Simulation summary

Task: estimate the PBEsol result for the tetragonal (P42/nmc) phase of HfO2 with cation-site Sc on 3.12% of cation sites and anion-site F on 1.56% of anion sites (fully relaxed, single Hf31ScO63F SQS) (remark: the same calculation in r2SCAN+rVV10 missed its lab check; linear only in small fields; functionals disagree widely).
Answer: one third of the trace of the static dielectric tensor at fixed strain 108.1, smallest principal static relative permittivity, strain-clamped 18.2, ε2^S (static, ε1^S ≤ ε2^S ≤ ε3^S, principal values) 112.2 and highest principal component of the static clamped-strain permittivity 193.8

Q: What does PBEsol give for tetragonal-phase ZrO2 with space group P42/nmc (on a (101) polar-phase template at -1% epitaxial strain, each phase in its own minimum-energy orientation) (remark: the same calculation in r2SCAN+rVV10 missed its lab check)?
A: The one third of the trace of the static dielectric tensor at fixed strain is 45.6, the static relative permittivity perpendicular to the film plane, strain held fixed, 4-fold axis inclined about 45° to the normal is 41.8, the smallest principal static relative permittivity, strain-clamped is 19.5, the ε2^S (static, ε1^S ≤ ε2^S ≤ ε3^S, principal values) is 55.6 and the highest principal component of the static clamped-strain permittivity is 61.8.

Q: What does r²SCAN+rVV10 give for Sm-doped, O-deficient tetragonal Hf0.5Zr0.5O2 (P42/nmc) with Sm on 12.5% of cation sites and compensating vacancies on 3.12% of O sites (fully relaxed, single Hf14Zr14Sm4O62 SQS) (remark: this method missed its lab check; the tetragonal cell is distorted, and is tetragonal only on average; nearer to cubic than to tetragonal)?
A: The one third of the trace of the static dielectric tensor at fixed strain is 30.3, the smallest principal static relative permittivity, strain-clamped is 25.5, the ε2^S (static, ε1^S ≤ ε2^S ≤ ε3^S, principal values) is 30.2 and the highest principal component of the static clamped-strain permittivity is 35.2.

Task: estimate the r2SCAN result for Ti-doped t-HfO2 (P42/nmc, 6.25% Ti on cation sites) (fully relaxed, single Hf30Ti2O64 SQS) (remark: the same calculation in r2SCAN+rVV10 missed its lab check; the tetragonal cell is distorted, and is tetragonal only on average; the cell is held, and may deform if free).
Answer: one third of the trace of the static dielectric tensor at fixed strain 49.1, smallest principal static relative permittivity, strain-clamped 18.6, ε2^S (static, ε1^S ≤ ε2^S ≤ ε3^S, principal values) 59.5 and highest principal component of the static clamped-strain permittivity 69.3

Task: estimate the LDA result for polar o-ZrO2 with 6.25% of the cations replaced by Ge (fully relaxed, single Zr30Ge2O64 SQS).
Answer: one third of the trace of the static dielectric tensor at fixed strain 25.9, static dielectric constant along the long a axis at fixed strain 20.7, ε22(0), electronic plus ionic, at fixed strain 28.1 and ε33^S (static, polar axis c) 29.1

Task: estimate the r²SCAN+rVV10 result for ZrO2:Ti (6.25 cat%) in the monoclinic P21/c phase (in-plane lattice fixed to the polar phase's (111) plane at 0% biaxial strain, most stable orientation of this phase, one Zr30Ti2O64 special quasirandom structure) (remark: not checked against measurements; the monoclinic phase is strongly distorted).
Answer: one third of the trace of the static dielectric tensor at fixed strain 27.4, strain-clamped static permittivity along the film normal, long axis at ~55° and twofold axis at ~55° to the normal, normal within its acute angle 23.3, average high-frequency dielectric constant ε∞ 4.95, smallest principal static relative permittivity, strain-clamped 17.7, ε2^S (static, ε1^S ≤ ε2^S ≤ ε3^S, principal values) 26.2 and highest principal component of the static clamped-strain permittivity 38.5

Q: What does PBEsol give for rutile TiO2 with 1 Ti replaced by Ge in a supercell of 8 formula units (single-domain (110) film, -2% epitaxial strain, C2/m phase, parent rutile axes a ≤ b, T = 0 K, fixed strain) (remark: the same calculation in r2SCAN+rVV10 missed its lab check; for one orientation of the dopants; undoped rutile TiO2 comes out much too soft)?
A: The mean static dielectric constant ε0 is 59.4, the out-of-plane static dielectric constant is 65.2, the static dielectric tensor component εaa is 56.0, the b-axis static dielectric constant is 56.0 and the static relative permittivity along the c axis is 66.2.

Task: estimate the LDA result for perovskite SrZrO3 ((110) film at +2% biaxial strain, space group Pnma, pseudocubic axes a ≤ b, single domain at 0 K and fixed strain) (remark: not checked against measurements).
Answer: mean static dielectric constant ε0 39.3, out-of-plane static dielectric constant 33.0, static dielectric tensor component εaa 33.6, b-axis static dielectric constant 33.6 and static relative permittivity along the c axis 50.9

Task: estimate the LDA result for beryllium-doped Hf0.5Zr0.5O2, monoclinic P21/c polymorph, 3.12% cation-site substitution, 1.56% of O sites vacant as compensation (in-plane lattice fixed to the polar phase's (001) plane at 0% biaxial strain, most stable orientation of this phase, one Zr16Hf15BeO63 special quasirandom structure) (remark: not checked against measurements).
Answer: one third of the trace of the static dielectric tensor at fixed strain 18.2, static permittivity normal to the film at fixed strain, with its long axis along the film's normal and its twofold axis in the film's plane 15.2, average high-frequency dielectric constant ε∞ 5.09, smallest principal static relative permittivity, strain-clamped 15.0, ε2^S (static, ε1^S ≤ ε2^S ≤ ε3^S, principal values) 19.5 and highest principal component of the static clamped-strain permittivity 20.0

Q: What does HSE06 give for polar orthorhombic (Pca21) Hf0.5Zr0.5O2 with Sr on 9.38% of the cation sites and compensating vacancies on 4.69% of the O sites (fully relaxed, single Zr15Hf14Sr3O61 SQS)?
A: The one third of the trace of the static dielectric tensor at fixed strain is 24.3, the static dielectric constant along the long a axis at fixed strain is 21.1, the ε22(0), electronic plus ionic, at fixed strain is 24.5 and the ε33^S (static, polar axis c) is 27.2.

Q: What does r²SCAN+rVV10 give for monoclinic (P21/c) ZrO2 with Sn on 6.25% of the cation sites and uncompensated vacancies on 3.12% of the O sites (stress-free, one quasi-random Zr30Sn2O62 cell) (remark: not checked against measurements)?
A: The one third of the trace of the static dielectric tensor at fixed strain is 21.2, the average high-frequency dielectric constant ε∞ is 5.12, the smallest principal static relative permittivity, strain-clamped is 17.6, the ε2^S (static, ε1^S ≤ ε2^S ≤ ε3^S, principal values) is 22.1 and the highest principal component of the static clamped-strain permittivity is 23.8.

Q: What does r²SCAN+rVV10 give for Te-doped t-ZrO2 (P42/nmc, 3.12% Te on cation sites) (fully relaxed, single Zr31TeO64 SQS) (remark: this method missed its lab check)?
A: The one third of the trace of the static dielectric tensor at fixed strain is 50.0, the smallest principal static relative permittivity, strain-clamped is 19.1, the ε2^S (static, ε1^S ≤ ε2^S ≤ ε3^S, principal values) is 63.8 and the highest principal component of the static clamped-strain permittivity is 66.9.

Task: estimate the r²SCAN+rVV10 result for scandium-doped HfO2, monoclinic P21/c polymorph, 6.25% cation-site substitution, 1.56% of O sites vacant as compensation (in-plane lattice fixed to the polar phase's (111) plane at +2% biaxial strain, most stable orientation of this phase, one Hf30Sc2O63 special quasirandom structure) (remark: not checked against measurements).
Answer: one third of the trace of the static dielectric tensor at fixed strain 18.1, static relative permittivity perpendicular to the film plane, strain held fixed, long axis inclined about 55° and twofold axis about 55° to the normal, the normal within the obtuse monoclinic angle 18.7, average high-frequency dielectric constant ε∞ 4.68, smallest principal static relative permittivity, strain-clamped 15.4, ε2^S (static, ε1^S ≤ ε2^S ≤ ε3^S, principal values) 19.0 and highest principal component of the static clamped-strain permittivity 19.9

Task: estimate the r2SCAN result for barium-doped Hf0.5Zr0.5O2, monoclinic P21/c polymorph, 3.12% cation-site substitution, 1.56% of O sites vacant as compensation (in-plane lattice fixed to the polar phase's (111) plane at +3% biaxial strain, most stable orientation of this phase, one Zr16Hf15BaO63 special quasirandom structure) (remark: not checked against measurements).
Answer: one third of the trace of the static dielectric tensor at fixed strain 20.6, static relative permittivity perpendicular to the film plane, strain held fixed, long axis inclined about 55° and twofold axis about 55° to the normal, the normal within the obtuse monoclinic angle 21.1, average high-frequency dielectric constant ε∞ 4.80, smallest principal static relative permittivity, strain-clamped 16.8, ε2^S (static, ε1^S ≤ ε2^S ≤ ε3^S, principal values) 21.6 and highest principal component of the static clamped-strain permittivity 23.4

Task: estimate the LDA result for a rutile TiO2 supercell (8 formula units) containing 2 oxygen vacancies and 2 Zn substituting for Ti (lowest-energy arrangement identified, unstressed, P1, a ≤ b in the ideal rutile setting, single-domain constant-strain response at 0 K) (remark: the same calculation in r2SCAN+rVV10 missed its lab check; the rutile cell is probably only metastable; the cell is polar, so this may be a frozen ferroelectric's response; undoped rutile TiO2 comes out much too soft).
Answer: mean static dielectric constant ε0 30.9, static dielectric tensor component εaa 34.2, b-axis static dielectric constant 33.8 and static relative permittivity along the c axis 24.7

Q: What does r²SCAN+rVV10 give for polar orthorhombic (Pca21) ZrO2 with In on 6.25% of the cation sites and compensating vacancies on 1.56% of the O sites ((111) growth plane, -2% biaxial strain, disorder represented by a single quasi-random Zr30In2O63 supercell) (remark: not checked against measurements)?
A: The one third of the trace of the static dielectric tensor at fixed strain is 23.9, the εzz^S (static, z along the film normal) is 25.0, the average high-frequency dielectric constant ε∞ is 5.00, the static dielectric constant along the long a axis at fixed strain is 19.9, the ε22(0), electronic plus ionic, at fixed strain is 24.3 and the ε33^S (static, polar axis c) is 27.5.

Task: estimate the LDA result for rutile-phase TiO2 doped substitutionally with 1 Sc in place of Ti and interstitially with 1 Li per 8 formula units (lowest arrangement found, stress-free, space group P-1, the ideal rutile cell's axes a ≤ b, single domain at 0 K and fixed strain) (remark: the same calculation in r2SCAN+rVV10 missed its lab check; functionals disagree on whether it's polar; undoped rutile TiO2 comes out much too soft).
Answer: mean static dielectric constant ε0 176, static dielectric tensor component εaa 117, b-axis static dielectric constant 260 and static relative permittivity along the c axis 151

Task: estimate the r2SCAN result for Y,Ge-codoped t-Hf0.5Zr0.5O2 (P42/nmc) with 6.25% Y and 3.12% Ge on the cation sublattice and 1.56% of O sites vacant for charge compensation (fully relaxed, single Zr15Hf14Y2GeO63 SQS) (remark: the same calculation in r2SCAN+rVV10 missed its lab check).
Answer: one third of the trace of the static dielectric tensor at fixed strain 39.0, smallest principal static relative permittivity, strain-clamped 20.2, ε2^S (static, ε1^S ≤ ε2^S ≤ ε3^S, principal values) 46.3 and highest principal component of the static clamped-strain permittivity 50.5

Q: What does PBEsol give for Gd-doped, O-deficient tetragonal ZrO2 (P42/nmc) with Gd on 6.25% of cation sites and compensating vacancies on 1.56% of O sites (in-plane lattice fixed to the polar phase's (001) plane at -2% biaxial strain, most stable orientation of this phase, one Zr30Gd2O63 special quasirandom structure) (remark: the same calculation in r2SCAN+rVV10 missed its lab check)?
A: The one third of the trace of the static dielectric tensor at fixed strain is 37.1, the ε⊥ at constant strain (4-fold axis in-plane) is 44.5, the smallest principal static relative permittivity, strain-clamped is 23.2, the ε2^S (static, ε1^S ≤ ε2^S ≤ ε3^S, principal values) is 41.3 and the highest principal component of the static clamped-strain permittivity is 46.6.

Task: estimate the LDA result for monoclinic (P21/c) HfO2 with Y on 6.25% of the cation sites and compensating vacancies on 1.56% of the O sites (clamped to the polar phase's (111) plane at +3% biaxial strain, in its own lowest orientation, one quasi-random Hf30Y2O63 cell) (remark: not checked against measurements).
Answer: one third of the trace of the static dielectric tensor at fixed strain 18.5, static relative permittivity perpendicular to the film plane, strain held fixed, long axis inclined about 55° and twofold axis about 55° to the normal, the normal within the obtuse monoclinic angle 18.4, average high-frequency dielectric constant ε∞ 5.04, smallest principal static relative permittivity, strain-clamped 15.3, ε2^S (static, ε1^S ≤ ε2^S ≤ ε3^S, principal values) 19.2 and highest principal component of the static clamped-strain permittivity 20.9

Task: estimate the LDA result for (Y, Al) co-substituted perovskite SrTiO3 (3 Y on Sr sites and 3 Al on Ti sites per 8 formula units) (monodomain at 0 K and constant strain, one unstressed quasi-random configuration, SG P1, pseudocubic lattice parameters a ≤ b ≤ c) (remark: the same calculation in r2SCAN+rVV10 missed its lab check; the cell is polar, so this may be a frozen ferroelectric's response; omits the quantum motion that keeps real SrTiO3 non-polar).
Answer: mean static dielectric constant ε0 63.6, static dielectric tensor component εaa 71.5, b-axis static dielectric constant 78.6 and static relative permittivity along the c axis 40.6

Task: estimate the r²SCAN+rVV10 result for Hf0.5Zr0.5O2:Sn (polar orthorhombic, Pca2_1) with Sn on 6.25% of cation sites and 3.12% of O sites vacant, the vacancies uncompensated (fully relaxed, single Hf15Zr15Sn2O62 SQS) (remark: not checked against measurements).
Answer: one third of the trace of the static dielectric tensor at fixed strain 23.9, average high-frequency dielectric constant ε∞ 5.07, static dielectric constant along the long a axis at fixed strain 21.2, ε22(0), electronic plus ionic, at fixed strain 25.2 and ε33^S (static, polar axis c) 25.3

Task: estimate the PBEsol result for perovskite-type SrTiO3 in which barium replaces 3 of the strontium atoms in 4 formula units (lowest arrangement found, (001) film clamped to the lattice of SrRuO3, space group P4mm, pseudocubic axes a ≤ b, single domain at 0 K and fixed strain) (remark: the same calculation in r2SCAN+rVV10 missed its lab check; for one orientation of the dopants; the cell is polar, so this may be a frozen ferroelectric's response; omits the quantum motion that keeps real SrTiO3 non-polar).
Answer: mean static dielectric constant ε0 177, out-of-plane static dielectric constant 29.3, static dielectric tensor component εaa 252, b-axis static dielectric constant 252 and static relative permittivity along the c axis 29.3

Q: What does r2SCAN give for lanthanum- and titanium-doped Pca2_1 Hf0.5Zr0.5O2 with the two dopants on 6.25% and 3.12% of the cation sites respectively and 1.56% of the O sites vacant for charge compensation (fully relaxed, single Zr15Hf14La2TiO63 SQS)?
A: The one third of the trace of the static dielectric tensor at fixed strain is 26.1, the static dielectric constant along the long a axis at fixed strain is 22.5, the ε22(0), electronic plus ionic, at fixed strain is 27.5 and the ε33^S (static, polar axis c) is 28.4.

Task: estimate the r2SCAN result for polar orthorhombic (Pca21) ZrO2 with Sc on 6.25% of the cation sites and compensating vacancies on 1.56% of the O sites ((111) film at -1% biaxial strain, one quasi-random Zr30Sc2O63 cell) (remark: not checked against measurements).
Answer: one third of the trace of the static dielectric tensor at fixed strain 24.7, εzz^S (static, z along the film normal) 24.9, average high-frequency dielectric constant ε∞ 4.98, static dielectric constant along the long a axis at fixed strain 21.0, ε22(0), electronic plus ionic, at fixed strain 25.9 and ε33^S (static, polar axis c) 27.3

Q: What does PBEsol give for monoclinic (P21/c) ZrO2 with Ga on 6.25% of the cation sites and compensating vacancies on 1.56% of the O sites (clamped to the polar phase's (111) plane at +3% biaxial strain, in its own lowest orientation, one quasi-random Zr30Ga2O63 cell) (remark: not checked against measurements)?
A: The one third of the trace of the static dielectric tensor at fixed strain is 23.1, the static relative permittivity perpendicular to the film plane, strain held fixed, long axis inclined about 55° and twofold axis about 55° to the normal, the normal within the obtuse monoclinic angle is 22.4, the average high-frequency dielectric constant ε∞ is 5.38, the smallest principal static relative permittivity, strain-clamped is 19.5, the ε2^S (static, ε1^S ≤ ε2^S ≤ ε3^S, principal values) is 23.1 and the highest principal component of the static clamped-strain permittivity is 26.6.

Q: What does HSE06 give for polar orthorhombic (Pca21) HfO2 with N on 1.56% of the anion sites and F on 1.56% of the anion sites (Hf32O62NF periodic cell, no epitaxial constraint, relaxed lattice)?
A: The one third of the trace of the static dielectric tensor at fixed strain is 20.6, the static dielectric constant along the long a axis at fixed strain is 18.4, the ε22(0), electronic plus ionic, at fixed strain is 22.0 and the ε33^S (static, polar axis c) is 21.5.

Q: What does r2SCAN give for lanthanum- and gallium-doped Pca2_1 ZrO2 with the two dopants on 6.25% and 6.25% of the cation sites respectively and 3.12% of the O sites vacant for charge compensation (fully relaxed, single Zr28La2Ga2O62 SQS) (remark: the polar phase is strongly distorted; linear only in small fields)?
A: The one third of the trace of the static dielectric tensor at fixed strain is 34.8, the static dielectric constant along the long a axis at fixed strain is 21.7, the ε22(0), electronic plus ionic, at fixed strain is 30.8 and the ε33^S (static, polar axis c) is 51.8.

Q: What does LDA give for beryllium-doped HfO2, monoclinic P21/c polymorph, 3.12% cation-site substitution, 1.56% of O sites vacant as compensation (fully relaxed, single Hf31BeO63 SQS)?
A: The one third of the trace of the static dielectric tensor at fixed strain is 17.1, the smallest principal static relative permittivity, strain-clamped is 14.1, the ε2^S (static, ε1^S ≤ ε2^S ≤ ε3^S, principal values) is 18.0 and the highest principal component of the static clamped-strain permittivity is 19.2.

Q: What does LDA give for monoclinic (P21/c) Hf0.5Zr0.5O2 with Y on 12.5% of the cation sites and Ta on 12.5% of the cation sites (stress-free, one quasi-random Hf12Zr12Y4Ta4O64 cell)?
A: The one third of the trace of the static dielectric tensor at fixed strain is 19.2, the smallest principal static relative permittivity, strain-clamped is 15.5, the ε2^S (static, ε1^S ≤ ε2^S ≤ ε3^S, principal values) is 20.0 and the highest principal component of the static clamped-strain permittivity is 22.0.

Task: estimate the r²SCAN+rVV10 result for the tetragonal (P42/nmc) phase of HfO2 with cation-site La on 3.12% of cation sites and anion-site F on 1.56% of anion sites (fully relaxed, single Hf31LaO63F SQS) (remark: this method missed its lab check; the tetragonal cell is distorted, and is tetragonal only on average).
Answer: one third of the trace of the static dielectric tensor at fixed strain 50.1, smallest principal static relative permittivity, strain-clamped 18.6, ε2^S (static, ε1^S ≤ ε2^S ≤ ε3^S, principal values) 52.3 and highest principal component of the static clamped-strain permittivity 79.3

Q: What does LDA give for B1 MgO with 3 substitutional Be on the Mg sublattice per 16-formula-unit supercell (monodomain at 0 K and constant strain, one unstressed quasi-random configuration, SG P1, pseudocubic lattice parameters a ≤ b ≤ c) (remark: the same calculation in r2SCAN+rVV10 missed its lab check; r2SCAN+rVV10 misses the rise in permittivity seen in real (Be,Mg)O films)?
A: The mean static dielectric constant ε0 is 9.84, the static dielectric tensor component εaa is 9.88, the b-axis static dielectric constant is 10.4 and the static relative permittivity along the c axis is 9.25.